Simulation summary

Cd4Hg2Se4TeS (space group Cm) by Stillinger-Weber (force field) → incompressibility 52 GPa
MgInAlO₄ (space group Imma, #74) by r2SCAN+D3(BJ) → static dielectric constant 9.1
MgLa₄Cu (space group P4/mmm, #123) by PET-MAD-S 1.6 (machine-learned potential) (remark: doubtful: it relaxed to a cell whose proportions differ from the given one's by over 8%) → formation energy -0.06 eV per atom
Ga5AlAs6 (space group P31m) by r2SCAN meta-GGA (remark: without LO-TO splitting) → highest optical phonon frequency at Γ 352 cm-1
CoPdCu₂In (space group P3m1, #156) by DFT (PBEsol) (remark: not the ground state) → density of electronic states g(E) within roughly 0.2 eV on either side of the Fermi level 1.177 states/eV per atom, spin polarisation near the Fermi level -66.53 %, C11 168.3 GPa, C12 136.0 GPa, C13 86.40 GPa, C33 216.5 GPa
Nb3C2 (space group R3m) by PET-OMAD-S (machine-learned potential) → incompressibility 207 GPa
Rb3K3Hg3Te2Se (space group Imm2) by DFT (PBEsol) (remark: without LO-TO splitting) → highest optical phonon frequency at Γ 115 cm-1
TaWGeSi₃ (space group P4mm, #99) by HSEsol → V/N 14.1 Å³/atom
YNi₂Si₂ (space group I4/mmm, #139) by rev-vdW-DF2 → density of electronic states g(E) within roughly 0.2 eV on either side of the Fermi level 0.615 states/eV per atom
KHClI (space group Pm, #6) by SCAN+rVV10 → V/N 35.1 Å³/atom
BaSrSn2S6 (space group Amm2) by PBEsol+D3(BJ) → V/N 22.2 Å³/atom
SrAlSn (space group P6̄m2, #187) by PET-OMat-S (machine-learned potential) (remark: without LO-TO splitting) → highest optical phonon frequency at Γ 323 cm-1
laitakarite (Bi₄Se₂S), under 4.5 GPa by HSE06+D3(BJ) → lowest Γ-point phonon frequency excluding acoustic modes (imaginary reported as negative) 39.66 cm-1
MgLa2TlN (space group P4/mmm) by AM05 → formation energy -0.78 eV per atom
CdZn3Se2Te2 (space group Cm), +1.2% biaxial strain in the (001) plane by DFT (PBEsol) → lowest Γ-point phonon frequency excluding acoustic modes (imaginary reported as negative) 37.93 cm-1
YGaN₂ (space group P4̄m2, #115) by PET-OMAD-S (machine-learned potential) → incompressibility 136 GPa